Q: What does PBEsol give for SnSi2CGe2 (Imm2) (+2.4% biaxial strain in the (001) plane, other dimensions held)?
A: The mean NN distance is 2.264 Å, the shortest Si–neighbor distance in the first coordination shell is 2.069 Å and the longest Si–neighbour distance in the first coordination sphere is 2.392 Å.

Q: What does PBEsol give for La2ZnVO6 (P4/mmm) (same cell size and shape as Nd2ZnVO6)?
A: The mean NN distance is 2.039 Å and the mean distance between the lanthanum site and the 12 closest atoms is 2.725 Å.

Task: estimate the PBE result for FeCoPt (I4mm) (same cell size and shape as FeCoNi).
Answer: mean NN distance 2.439 Å and mean distance between the platinum site and the 12 closest atoms 2.552 Å

Q: What does PBE give for MoWO6 (P4mm) (-3.6% uniaxial strain along [110], other dimensions held) (remark: doubtful: the cells may differ in a second way, such as a distortion that only some of them made, so their differences needn't come from the stated change)?
A: The mean NN distance is 1.801 Å and the longest O–neighbour distance in the first coordination sphere is 1.931 Å.

Task: estimate the r²SCAN result for H2ZnSO5 (P-1) ((100) biaxial strain, ε∥ = -3.6%, ε⊥ = 0).
Answer: mean NN distance 1.368 Å, shortest Zn–neighbor distance in the first coordination shell 1.990 Å and longest Zn–neighbour distance in the first coordination sphere 2.186 Å

Q: What does PBEsol give for ordered BaZr0.5Ti0.5O3 (P4/mmm) ((001) biaxial strain, ε∥ = +3%, ε⊥ = 0)?
A: The mean NN distance is 2.213 Å, the shortest Ti–neighbor distance in the first coordination shell is 1.938 Å and the longest Ti–neighbour distance in the first coordination sphere is 2.114 Å.

Q: What does rev-vdW-DF2 give for h-BN (P6_3/mmc) ((0001) biaxial strain, ε∥ = +3%, ε⊥ = 0)?
A: The mean NN distance is 1.493 Å, the shortest N–neighbor distance in the first coordination shell is 1.493 Å and the longest N–neighbour distance in the first coordination sphere is 1.493 Å.

Q: What does PBEsol give for B4 MgO (uniaxial strain ∥ [11-20]: +1.6%, transverse dimensions constant)?
A: The mean NN distance is 1.985 Å, the shortest O–neighbor distance in the first coordination shell is 1.985 Å and the longest O–neighbour distance in the first coordination sphere is 2.002 Å.

Q: What does PBEsol give for TiSi3O8 (R-3m) ((11-20) biaxial strain, ε∥ = -2.25%, ε⊥ = 0)?
A: The mean NN distance is 1.634 Å, the shortest Si–neighbor distance in the first coordination shell is 1.614 Å and the longest Si–neighbour distance in the first coordination sphere is 1.630 Å.

Task: estimate the r²SCAN result for CsCl-type MgSc (uniaxial strain ∥ [110]: +1.6%, transverse dimensions constant).
Answer: mean NN distance 3.115 Å, shortest Sc–neighbor distance in the first coordination shell 3.115 Å and longest Sc–neighbour distance in the first coordination sphere 3.149 Å

Task: estimate the PBEsol result for LaRu2Cd2B (P4/mmm) ((001) biaxial strain, ε∥ = +4.5%, ε⊥ = 0).
Answer: mean NN distance 2.516 Å, shortest B–neighbor distance in the first coordination shell 2.223 Å and longest B–neighbour distance in the first coordination sphere 2.223 Å

Task: estimate the r²SCAN result for Sn2CdSeTe2 (P3m1) (on the lattice of Sn2GeSeTe2).
Answer: mean NN distance 2.940 Å and mean distance between the cadmium site and the 6 closest atoms 3.017 Å